{"formula": "HgAgPS₂O₂", "sg": "C2", "xc": "MACE-MPA-0 (machine-learned potential)", "bulk modulus [GPa]": 25}
{"formula": "VTaP₂O₁₀", "sg": "P4mm", "case": "under 4 GPa", "xc": "DFT-HSE06", "strong optical absorption onset E_onset at 10 μm⁻¹ [eV]": 3.681, "spectral reflectance at 589 nm [%]": 10.99, "RI at 589 nm": 1.992, "extinction coefficient at 589 nm": 0.000, "RI at 193 nm": 2.035, "extinction coefficient at 193 nm": 0.338}
{"formula": "W₈Ta₂Hf", "sg": "C2/m", "xc": "r2SCAN+SOC", "DOS within ~0.4 eV of EF [states/eV per atom]": 0.499}
{"formula": "akimotoite (MgSiO₃)", "case": "ε_biax = +1.5% in the (11-20) plane", "xc": "DFT-HSE06", "unit cell dimension c [Å]": 13.75, "ρ [g cm⁻³]": 3.737, "nearest-neighbor distance averaged over all atoms [Å]": 1.815, "shortest Si–neighbor distance in the first coordination shell [Å]": 1.760, "distance from silicon to the furthest atom in its first coordination sphere [Å]": 1.835, "lattice strain Δd/d0 of the (11-20) planes [%]": -0.771, "expt.": "unstrained MgSiO3 (ilmenite type, R-3): a = 4.728, c = 13.559 Å; unstrained MgSiO3 (ilmenite, R-3): density = 3.8 g/cm³ (298 K)"}
{"formula": "TaAgO₃", "sg": "C2/m", "case": "under 6 GPa", "xc": "HSE06+BSE", "lowest direct exciton binding energy [eV]": 0.525, "index of refraction n at a wavelength of 589 nm accounting for electron-hole attraction": 2.299}
{"formula": "Fe5PtPdNi", "sg": "Amm2", "xc": "EAM (force field)", "bulk modulus [GPa]": 149}
{"formula": "NiAs-type ScTe", "sg": "P63/mmc", "case": "+2.25% shear strain between [1-100] and [11-20]", "xc": "DFT-r2SCAN", "nearest-neighbor distance averaged over all atoms [Å]": 2.946, "shortest Sc–neighbor distance in the first coordination shell [Å]": 2.946, "distance from scandium to the furthest atom in its first coordination sphere [Å]": 2.961}
{"formula": "BiSc₂LiO₆", "sg": "R3", "case": "R3 site ordering, fraction of unlike pairs = 25%", "xc": "DFT-r2SCAN", "computed electronic band gap [eV]": 2.64}
{"formula": "Ba2MgWO6", "sg": "P4/mmm", "case": "P4/mmm order with 67% unlike pairs", "xc": "RPA@r2SCAN", "total-energy difference E − E(ordered Fm-3m) [meV per atom]": 100.8}
{"formula": "Cu₂Ni₅V", "sg": "I4/mmm", "xc": "DFT-PBEsol", "DOS within ~0.2 eV of EF [states/eV per atom]": 0.714}
{"formula": "Pt₃Pd₃Cr₂", "sg": "Fmmm", "xc": "DFT-r2SCAN", "remark": "not the ground state", "formation energy per atom [eV atom⁻¹]": -0.24}
{"formula": "In₅Ni", "sg": "I4/mcm", "case": "ε_biax = -0.75% in the (001) plane", "xc": "DFT-r2SCAN", "mean atomic volume [A^3/atom]": 22.1}
{"formula": "alpha-AgSbS₂", "sg": "C2/c", "case": "ε_biax = -2.4% in the (100) plane", "xc": "DFT-PBEsol", "effective mass of electrons [m₀]": 0.41}
{"formula": "CaGeBr₆", "sg": "Fm-3m", "xc": "PET-MAD-S 1.6 (machine-learned potential)", "polycrystalline shear modulus in the Voigt-Reuss-Hill approximation [GPa]": 6.72, "aggregate Young's modulus Y (VRH) [GPa]": 18.42, "elastic modulus C11 [GPa]": 55.62, "elastic modulus C12 [GPa]": 7.75, "elastic modulus C44 [GPa]": 1.77, "ν_VRH": 0.370}
{"formula": "Re₂WS₄Se₂", "sg": "P-6m2", "xc": "r2SCAN+rVV10", "remark": "doubtful", "spin polarization around the Fermi energy [%]": 48.29, "max. atomic spin moment ms [Bohr magnetons]": 0.598}
{"formula": "KAlSe2", "sg": "I4/mcm", "case": "-2.4% biaxial strain in the (001) plane", "xc": "DFT-r2SCAN", "remark": "doubtful", "effective mass of electrons [m₀]": 0.41}
{"formula": "BiSbO4", "sg": "Cmmm", "xc": "optPBE-vdW", "harmonic mean of the directional hole effective masses [m₀]": 0.722, "median optical transition energy [eV]": 5.453}
{"formula": "In₄Ti₅", "sg": "I4/mmm", "xc": "vdW-DF-C09", "computed electronic band gap [eV]": 0.00}
{"formula": "AlPtNiTi", "sg": "F-43m", "xc": "rev-vdW-DF2", "remark": "doubtful: it includes the strain energy of another functional's geometry", "formation energy per atom [eV atom⁻¹]": -0.81}
{"formula": "Sr5CaO6", "sg": "C2/m", "xc": "DD-RSH-CAM", "computed lowest direct band-gap energy E_dir [eV]": 6.390}
{"formula": "LaIBr", "sg": "P2₁/m", "xc": "vdW-DF-C09", "DOS within ~0.2 eV of EF [states/eV per atom]": 0.651}
{"formula": "UNaO₃", "sg": "Pm-3m", "xc": "DFT-PBEsol", "ν_VRH": 0.310, "polycrystalline longitudinal sound velocity [km/s]": 5.810, "transverse sound velocity vt of the polycrystalline aggregate [km/s]": 3.047, "θD^el [K]": 407.8}
{"formula": "Fe₂Ca₃O₅Br₂", "sg": "I4/mmm", "case": "ε_biax = -4.5% in the (001) plane", "xc": "DFT (LDA)", "DOS within ~0.4 eV of EF [states/eV per atom]": 0.423, "spin polarization around the Fermi energy [%]": -36.03, "max. atomic spin moment ms [Bohr magnetons]": 2.815}
{"formula": "ordered Ba₀.₂₅Sr₀.₇₅ZrO₃", "sg": "P-42m", "xc": "HSE06+BSE", "lowest direct exciton binding energy [eV]": 0.525, "index of refraction n at a wavelength of 589 nm accounting for electron-hole attraction": 2.183}